## (ZnO)0.69(Ga2O3)0.19(SiO2)0.119 glass
r2SCAN+rVV10 results
remark: a learned potential made the glass
harmonic specific heat at 500 K: 0.601 J g⁻¹ K⁻¹
harmonic specific heat at 600 K: 0.622 J g⁻¹ K⁻¹

## amorphous Ta60Nb40 oxide
r2SCAN+rVV10 results
remark: a learned potential made the glass
harmonic specific heat at 500 K: 0.413 J g⁻¹ K⁻¹
harmonic specific heat at 600 K: 0.428 J g⁻¹ K⁻¹